Computed values

Crystal & Space group & Case & Method & Remark & Result \\
\hline
0.25 ML O(fcc)/Ir(111)-(2×2) & - & Br atom (bonded to 3 Ir of the surface) of reacted TiBr4 (split into Br3Ti (on Ir and O) and Br (on Ir)), θ = 0.98 nm⁻² & PBEsol ΔSCF on r²SCAN+rVV10 geometries & its lab check passed, but had no case like this; other products may be lower & Br 3d5/2 BE (vs. E$_F$, one-point calibration to experiment) 69.10 eV \\
Ti (titanium) & No. 194 & [1-100]-oriented open step edge on the (0001) face, unreconstructed monolayer-high steps modeled by a (11-27) vicinal slab with 5.1 Å terraces, mean value for the two steps that alternate, site-averaged over Ti having 11 neighbors within a radius of 3.41 Å & DFT-PBEsol & - & outward displacement from the bulk position normal to the vicinal surface 0.06 Å; average bond length change relative to bulk -0.4 %; ε$_d$ − E$_F$ (occupied states only) -1.20 eV \\
GaN (gallium(III) nitride) & - & P substituting for N adjacent to a N monovacancy (PN–VN), charge 0, Cs symmetry, local vibrational mode: the 3rd highest of 3, in a phonon gap & PBEsol at r²SCAN's lattice & its lab check passed, but had no case like this & ω$_{harm}$ 434 cm⁻¹ \\
hydroxyl-terminated β-Ga$_2$O$_3$(010), 5.8 terminal OH and 5.8 bridging OH per nm² & - & reaction O-H* + AlCl3 → O-AlCl2* + HCl (first ligand exchange), surface supercell of 1.37 nm² & rev-vdW-DF2//r²SCAN+rVV10 & not checked against measurements & ΔE$_{ads}$ before reaction (negative if bound) -2.15 eV; reaction energy from separated reactants to separated products -1.44 eV; ΔE$_{rxn}$ from the separated reactants to the separated products, at the most favourable site found -2.19 eV; reaction energy excluding product desorption (separated reactants to adsorbed products) -1.91 eV; desorption energy of the gaseous product 0.47 eV \\
low-density amorphous InGaZnO$_4$ (5.24 g/cm³) & - & O atom (neighbours In at 2.09 Å (which has 6 O), In at 2.11 Å (3 O), In at 2.12 Å (5 O); 3.29 Å from the defect) at an O vacancy holding one H (charge 0; as H on metal; the missing O was bonded to 1 In and 2 Zn; nearest metals Zn at 1.6 Å, Zn at 2.0 Å, In at 2.1 Å, Zn at 3.8 Å and In at 4.0 Å) & DFT-r2SCAN & not checked against measurements; a learned potential made the glass; it may ionize in a larger cell; this form is never the stable one in HSE06 & oxygen-17 isotropic hyperfine coupling (HFC) -89.0 MHz; principal value of A(¹⁷O) with the smallest magnitude -79.0 MHz; ¹⁷O HFC tensor principal value of intermediate magnitude -80.0 MHz; ¹⁷O hyperfine principal value (largest in magnitude) -109 MHz \\
SnS$_2$ (tin(IV) sulfide) & No. 164 & 1T, tensile strain along [2-1-10] with all other stresses allowed to relax & r²SCAN+rVV10 & past the first instability in r2SCAN+rVV10 & gap between the layers (at 32.5% tensile strain) 2.516 Å; gap between the layers (at 35% tensile strain) 2.458 Å \\
Si(100)-2×1 with the dangling bond of every dimer atom saturated by one H & - & etch step (*Si)2(*SiH)SiH + OH(g) → (*Si)2(*SiH)Si• + H2O(g) (OH• taking H), in-plane cell area of 1.18 nm² & rev-vdW-DF2//r²SCAN+rVV10 & r2SCAN+rVV10 missed its lab check on barriers; no saddle was found; semilocal DFT tends to lower or remove radicals' barriers & overall energy barrier (largest increase from any state to a subsequent one, including desorption) 0.24 eV \\
Ta$_5$N$_6$ & No. 193 & Li substituting for Ta (LiTa), most stable of the symmetry-inequivalent sites & RPBE on r²SCAN geometries & not checked against measurements & defect formation energy of dissolved Li, chemical potentials fixed by bulk Li and bulk Ta -1.62 eV \\
freestanding (001)-oriented antipolar Pbca Hf$_{0.5}$Zr$_{0.5}$O$_2$ thin film with a thickness of 6 cation layers & - & indices on the 10.0×5.2×5.1 Å cell, Hf/Zr in alternate planes, no passivation, 2 Gd_Hf and 1 V_O per 53 Å² supercell, dopants directly beneath the surface cation layer & PBEsol on r²SCAN+rVV10 geometries & the same calculation in r2SCAN+rVV10 missed its lab check; includes a lasting rearrangement of the host; the doped film is only metastable with the dopants in the middle; includes a rearrangement of a face with the dopants in the middle & energy of segregation from the middle of the film (negative if exothermic) -0.648 eV per Gd \\
m-hafnium dioxide & - & Ti substituting for Hf adjacent to the N interstitial (Ti$_{\mathrm{Hf}}$–N$_{\mathrm{i}}$), spin state with total moment 0 μB for defect charge -1 and 1 μB for defect charge -2, metastable form of the defect at charge -1 & HISS & one charge is never the lowest (negative U); the host also self-traps holes; such values missed their lab check & vertical emission energy for radiative hole capture at charge state -2 3.22 eV; E$_{opt}$ (vertical), hole photoionization to the valence band from charge -1 5.27 eV \\
Sb at the Σ9 symmetric tilt boundary with GB plane (114) and tilt axis [1-10] in bcc Mo & - & replacing the most tightly squeezed molybdenum atom, one solute atom for every 0.84 nm² & DFT-r2SCAN & this method missed its lab check & segregation energy relative to a substitutional site in bulk Mo (negative = favorable segregation) -0.75 eV \\
4H-carborundum & - & B substituting for C adjacent to P substituting for C (BC–PC), 4H polytype, charge +1, spin 1/2, on the quasi-cubic site of C and the quasi-cubic site of C, about C1 symmetry, nucleus: Si with 3 C at 1.88 to 1.89 Å and 1 B at 1.94 Å, 1.94 Å from the atom with the most spin, mean of 2 alike & DFT-HSE06 & the isotropic part lacks core polarization & ²⁹Si isotropic hyperfine coupling constant 18.3 MHz; ²⁹Si anisotropic hyperfine parameter b (with A∥ = a + 2b) 0.43 MHz \\